Calculated properties

a-SnTe9 was studied in r2SCAN+rVV10 (remark: a learned potential made the glass), where its harmonic heat capacity (100 K) equals 0.170 J/(g K), its harmonic heat capacity (150 K) equals 0.184 J/(g K), its harmonic heat capacity (200 K) equals 0.189 J/(g K), its harmonic heat capacity (250 K) equals 0.192 J/(g K), its harmonic heat capacity (300 K) equals 0.193 J/(g K) and its harmonic heat capacity (400 K) equals 0.195 J/(g K).

amorphous As25Te49Se26 was studied in r2SCAN+rVV10 (remark: a learned potential made the glass), where its harmonic heat capacity (500 K) equals 0.242 J/(g K) and its harmonic heat capacity (600 K) equals 0.243 J/(g K).

a-Al–Zr–O–N (38.5 at.% Al, 2.5 at.% Zr, 52 at.% O and 7.1 at.% N) was studied in r2SCAN+rVV10 (remark: a learned potential made the glass), where its harmonic heat capacity (100 K) equals 0.206 J/(g K), its harmonic heat capacity (150 K) equals 0.369 J/(g K), its harmonic heat capacity (200 K) equals 0.516 J/(g K), its harmonic heat capacity (250 K) equals 0.638 J/(g K), its harmonic heat capacity (300 K) equals 0.734 J/(g K) and its harmonic heat capacity (400 K) equals 0.867 J/(g K).

Within r2SCAN+rVV10, a-Ta–Bi–Te–O (11.6 at.% Ta, 4.5 at.% Bi, 16.1 at.% Te and 67.8 at.% O) (remark: a learned potential made the glass) is found to have a harmonic heat capacity (100 K) of 0.150 J/(g K), a harmonic heat capacity (150 K) of 0.210 J/(g K), a harmonic heat capacity (200 K) of 0.255 J/(g K), a harmonic heat capacity (250 K) of 0.288 J/(g K), a harmonic heat capacity (300 K) of 0.312 J/(g K) and a harmonic heat capacity (400 K) of 0.344 J/(g K).

Within r2SCAN+rVV10, a-Hf–Sc–La–O (19.5 at.% Hf, 9 at.% Sc, 7.6 at.% La and 63.9 at.% O) (remark: a learned potential made the glass) is found to have a harmonic heat capacity (100 K) of 0.139 J/(g K), a harmonic heat capacity (150 K) of 0.207 J/(g K), a harmonic heat capacity (200 K) of 0.260 J/(g K), a harmonic heat capacity (250 K) of 0.298 J/(g K), a harmonic heat capacity (300 K) of 0.325 J/(g K) and a harmonic heat capacity (400 K) of 0.359 J/(g K).

Within r2SCAN+rVV10, amorphous As16Ge15Te69 (remark: a learned potential made the glass) is found to have a harmonic heat capacity (500 K) of 0.222 J/(g K) and a harmonic heat capacity (600 K) of 0.223 J/(g K).

Within r2SCAN+rVV10, a-In–Zn–Sn–O (28.6 at.% In, 8.2 at.% Zn, 4.1 at.% Sn and 59.2 at.% O) (remark: a learned potential made the glass) is found to have a harmonic heat capacity (500 K) of 0.434 J/(g K) and a harmonic heat capacity (600 K) of 0.446 J/(g K).

a-SbTe (atomic ratio Sb:Te = 39:61) was studied in r2SCAN+rVV10 (remark: a learned potential made the glass), where its harmonic heat capacity (500 K) equals 0.197 J/(g K) and its harmonic heat capacity (600 K) equals 0.198 J/(g K).

Within r2SCAN, amorphous CoNbTa alloy (atomic ratio Co:Nb:Ta = 66:18:16) (remark: a learned potential made the glass) is found to have a harmonic heat capacity (100 K) of 0.181 J/(g K), a harmonic heat capacity (150 K) of 0.232 J/(g K), a harmonic heat capacity (200 K) of 0.256 J/(g K), a harmonic heat capacity (250 K) of 0.269 J/(g K), a harmonic heat capacity (300 K) of 0.276 J/(g K) and a harmonic heat capacity (400 K) of 0.284 J/(g K).

Within r2SCAN+rVV10, a-Si–Mg–O–N (32.6 at.% Si, 3.6 at.% Mg, 53.6 at.% O and 10.2 at.% N) (remark: a learned potential made the glass) is found to have a harmonic heat capacity (500 K) of 0.977 J/(g K) and a harmonic heat capacity (600 K) of 1.04 J/(g K).

Within r2SCAN+rVV10, a-Si–Ca–O (26.5 at.% Si, 10.3 at.% Ca and 63.2 at.% O) (remark: a learned potential made the glass) is found to have a harmonic heat capacity (500 K) of 0.932 J/(g K) and a harmonic heat capacity (600 K) of 0.986 J/(g K).

Within r2SCAN+rVV10, a-Al–B–Si–O (14.5 at.% Al, 14.1 at.% B, 9.5 at.% Si and 61.9 at.% O) (remark: a learned potential made the glass) is found to have a harmonic heat capacity (500 K) of 1.07 J/(g K) and a harmonic heat capacity (600 K) of 1.14 J/(g K).

a-In–Si–Sn–Mg–O (15.3 at.% In, 9 at.% Si, 8.6 at.% Sn, 4.5 at.% Mg and 62.6 at.% O) was studied in r2SCAN+rVV10 (remark: a learned potential made the glass), where its harmonic heat capacity (100 K) equals 0.181 J/(g K), its harmonic heat capacity (150 K) equals 0.270 J/(g K), its harmonic heat capacity (200 K) equals 0.340 J/(g K), its harmonic heat capacity (250 K) equals 0.394 J/(g K), its harmonic heat capacity (300 K) equals 0.435 J/(g K) and its harmonic heat capacity (400 K) equals 0.490 J/(g K).

a-In–Ga–Sn–W–O (20.2 at.% In, 7.7 at.% Ga, 5.1 at.% Sn, 3.7 at.% W and 63.2 at.% O) was studied in r2SCAN+rVV10 (remark: a learned potential made the glass), where its harmonic heat capacity (500 K) equals 0.434 J/(g K) and its harmonic heat capacity (600 K) equals 0.448 J/(g K).

a-Ta–Si–Ti–Ga–O (20.5 at.% Ta, 3.9 at.% Si, 3.9 at.% Ti, 1.8 at.% Ga and 69.8 at.% O) was studied in r2SCAN+rVV10 (remark: a learned potential made the glass), where its harmonic heat capacity (500 K) equals 0.411 J/(g K) and its harmonic heat capacity (600 K) equals 0.427 J/(g K).

Within r2SCAN+rVV10, amorphous Al32Zn25P23B20 oxide (remark: a learned potential made the glass) is found to have a harmonic heat capacity (500 K) of 0.866 J/(g K) and a harmonic heat capacity (600 K) of 0.918 J/(g K).

Within r2SCAN+rVV10, amorphous Hf71Y19Si10 oxide (remark: a learned potential made the glass) is found to have a harmonic heat capacity (500 K) of 0.363 J/(g K) and a harmonic heat capacity (600 K) of 0.376 J/(g K).

amorphous In75Hf25 oxide was studied in r2SCAN+rVV10 (remark: a learned potential made the glass), where its harmonic heat capacity (100 K) equals 0.151 J/(g K), its harmonic heat capacity (150 K) equals 0.217 J/(g K), its harmonic heat capacity (200 K) equals 0.267 J/(g K), its harmonic heat capacity (250 K) equals 0.304 J/(g K), its harmonic heat capacity (300 K) equals 0.330 J/(g K) and its harmonic heat capacity (400 K) equals 0.362 J/(g K).

amorphous Si62Y38 oxide was studied in r2SCAN+rVV10 (remark: a learned potential made the glass), where its harmonic heat capacity (500 K) equals 0.722 J/(g K) and its harmonic heat capacity (600 K) equals 0.760 J/(g K).

Within r2SCAN+rVV10, a-Ta–Zr–O (25.3 at.% Ta, 3.8 at.% Zr and 70.9 at.% O) (remark: a learned potential made the glass) is found to have a harmonic heat capacity (500 K) of 0.362 J/(g K) and a harmonic heat capacity (600 K) of 0.375 J/(g K).

Within r2SCAN+rVV10, a-In–Ga–Zn–O (29.2 at.% In, 6.6 at.% Ga, 5.3 at.% Zn and 58.9 at.% O) (remark: a learned potential made the glass) is found to have a harmonic heat capacity (500 K) of 0.446 J/(g K) and a harmonic heat capacity (600 K) of 0.458 J/(g K).

amorphous WZr alloy (atomic ratio W:Zr = 71:29) was studied in r2SCAN (remark: a learned potential made the glass; some cells are partly ordered), where its harmonic heat capacity (100 K) equals 0.115 J/(g K), its harmonic heat capacity (150 K) equals 0.136 J/(g K), its harmonic heat capacity (200 K) equals 0.145 J/(g K), its harmonic heat capacity (250 K) equals 0.150 J/(g K), its harmonic heat capacity (300 K) equals 0.153 J/(g K) and its harmonic heat capacity (400 K) equals 0.155 J/(g K).

Within r2SCAN+rVV10, a-AsSbSe3 (remark: a learned potential made the glass) is found to have a harmonic heat capacity (100 K) of 0.212 J/(g K), a harmonic heat capacity (150 K) of 0.247 J/(g K), a harmonic heat capacity (200 K) of 0.263 J/(g K), a harmonic heat capacity (250 K) of 0.271 J/(g K), a harmonic heat capacity (300 K) of 0.276 J/(g K) and a harmonic heat capacity (400 K) of 0.281 J/(g K).

amorphous Sb50Ga12Te38 was studied in r2SCAN+rVV10 (remark: a learned potential made the glass), where its harmonic heat capacity (100 K) equals 0.173 J/(g K), its harmonic heat capacity (150 K) equals 0.192 J/(g K), its harmonic heat capacity (200 K) equals 0.200 J/(g K), its harmonic heat capacity (250 K) equals 0.204 J/(g K), its harmonic heat capacity (300 K) equals 0.207 J/(g K) and its harmonic heat capacity (400 K) equals 0.209 J/(g K).

amorphous FeScB alloy (atomic ratio Fe:Sc:B = 59:12:29) was studied in r2SCAN (remark: a learned potential made the glass), where its harmonic heat capacity (500 K) equals 0.556 J/(g K) and its harmonic heat capacity (600 K) equals 0.569 J/(g K).

a-SnSbSe (atomic ratio Sn:Sb:Se = 7:55:38) was studied in r2SCAN+rVV10 (remark: a learned potential made the glass), where its harmonic heat capacity (100 K) equals 0.190 J/(g K), its harmonic heat capacity (150 K) equals 0.213 J/(g K), its harmonic heat capacity (200 K) equals 0.223 J/(g K), its harmonic heat capacity (250 K) equals 0.228 J/(g K), its harmonic heat capacity (300 K) equals 0.230 J/(g K) and its harmonic heat capacity (400 K) equals 0.233 J/(g K).

Within r2SCAN+rVV10, amorphous Sb28Ge24Se25Te23 (remark: a learned potential made the glass) is found to have a harmonic heat capacity (500 K) of 0.245 J/(g K) and a harmonic heat capacity (600 K) of 0.246 J/(g K).

Within r2SCAN, amorphous FeTaC alloy (atomic ratio Fe:Ta:C = 71:20:9) (remark: a learned potential made the glass) is found to have a harmonic heat capacity (100 K) of 0.176 J/(g K), a harmonic heat capacity (150 K) of 0.233 J/(g K), a harmonic heat capacity (200 K) of 0.264 J/(g K), a harmonic heat capacity (250 K) of 0.282 J/(g K), a harmonic heat capacity (300 K) of 0.294 J/(g K) and a harmonic heat capacity (400 K) of 0.306 J/(g K).

Within r2SCAN+rVV10, a-SiAsTeS (atomic ratio Si:As:Te:S = 26:14:48:12) (remark: a learned potential made the glass) is found to have a harmonic heat capacity (500 K) of 0.290 J/(g K) and a harmonic heat capacity (600 K) of 0.293 J/(g K).

amorphous Zr58Hf27La15 oxide was studied in r2SCAN+rVV10 (remark: a learned potential made the glass), where its harmonic heat capacity (100 K) equals 0.151 J/(g K), its harmonic heat capacity (150 K) equals 0.230 J/(g K), its harmonic heat capacity (200 K) equals 0.292 J/(g K), its harmonic heat capacity (250 K) equals 0.336 J/(g K), its harmonic heat capacity (300 K) equals 0.368 J/(g K) and its harmonic heat capacity (400 K) equals 0.408 J/(g K).

a-Al–Hf–O–N (20.8 at.% Al, 17.7 at.% Hf, 51 at.% O and 10.4 at.% N) was studied in r2SCAN+rVV10 (remark: a learned potential made the glass), where its harmonic heat capacity (500 K) equals 0.458 J/(g K) and its harmonic heat capacity (600 K) equals 0.478 J/(g K).

amorphous La61Al39 oxynitride with 15% N was studied in r2SCAN+rVV10 (remark: a learned potential made the glass), where its harmonic heat capacity (500 K) equals 0.458 J/(g K) and its harmonic heat capacity (600 K) equals 0.473 J/(g K).